Computed values

formula	system	method	mean distance from B to 4 As neighbours (for the defect's B, 64-site cell, one k-point) [Å]
zinc-blende GaAs	As–B complex (AsGa–BGa), Cs geometry, charge q = +1	RPBE at r²SCAN's lattice	2.145